## complex of Nb(CH3O)4(HCHO) with NH3 produced in the gas-phase abstraction reaction between Nb(CH3O)5 and NH2, spin-1/2 state
ωB97X-D3(BJ) results
length of the C–H bond that is cleaved in the reaction: 2.37 Å
Mayer bond order of the C–H bond broken in the reaction: 0.09
N-H internuclear distance for the bond formed in going from reactants to products: 1.02 Å
N–H Mayer BO (bond made in the reaction): 0.94

## product complex of the gas-phase abstraction Ru(EtCp)2 + F → Ru(cyclo[C(CHCH3)CHCHCHCH])(EtCp) + HF, spin-1/2 state
ωB97X-D3(BJ) results
length of the C–H bond that is cleaved in the reaction: 4.50 Å
Mayer bond order of the C–H bond broken in the reaction: 0.00
F-H internuclear distance for the bond formed in going from reactants to products: 0.95 Å
F–H Mayer BO (bond made in the reaction): 0.90

## Co(acac)2(g) + NH2(g) → Co(CH3C(O)CHC(CH2)O)(acac)(g) + NH3(g), acac: acetylacetonate
ωB97X-D3(BJ) results
C–H interatomic distance for the bond that reacts in the first reactant: 1.10 Å
MBO(C–H) for the reacting bond in the first reactant: 0.95
q_Hirshfeld(Co) in the first reactant: 0.43 e
Hirshfeld partial charge on C at the reaction center of the first reactant: -0.12 e

## gas-phase abstraction Ni(tmeda)Cl2 + Cl → Ni(CH3N(CH3)CH2CHN(CH3)CH3)Cl2 + HCl, tmeda: tetramethylethylenediamine
ωB97X-D3(BJ) results
C–H interatomic distance for the bond that reacts in the first reactant: 1.11 Å
MBO(C–H) for the reacting bond in the first reactant: 0.93
q_Hirshfeld(Ni) in the first reactant: 0.28 e
Hirshfeld partial charge on C at the reaction center of the first reactant: -0.02 e